Simulation summary

Within ωB97X-D3(BJ), the gas-phase protolysis NbCp(CO)4 + HCl → NbCl(CO)4 + CpH is found to have a Nb-C distance (reacting bond in the first reactant) of 2.38 Å, a Nb-C Mayer bond order (reacting bond in the first reactant) of 1.92, a Hirshfeld charge on the Nb in the first reactant of 0.33 e, a H-Cl distance (reacting bond in the second reactant) of 1.28 Å and a H-Cl Mayer bond order (reacting bond in the second reactant) of 0.99.
Within ωB97X-D3(BJ), an intermediate of the gas-phase ligand exchange NbH3Cp2 + AlCl3 → NbH3CpCl + AlCpCl2 (in the singlet state, with the new bonds and those yet to be cleaved) is found to have a Nb-C distance (bond that the reaction breaks) of 2.85 Å, a Nb-C Mayer bond order (bond that the reaction breaks) of 0.46, a Al-Cl distance (bond that the reaction breaks) of 2.18 Å, a Al-Cl Mayer bond order (bond that the reaction breaks) of 0.84, a Nb-Cl distance (bond that the reaction forms) of 2.57 Å and a Nb-Cl Mayer bond order (bond that the reaction forms) of 0.51.